First-principles data

We ran HISS on a Si vacancy near the interface of SiO2 on Si(001) under 1.5% biaxial compression (7.7 Å on the Si side of interface 1, site bonded to 4 Si atoms) (remark: one site in one model; shallow levels aren't counted) and found that its preferred charge state for a Fermi level at the Si valence-band edge is 1 e and its stable charge state at the Si CBM is -2 e.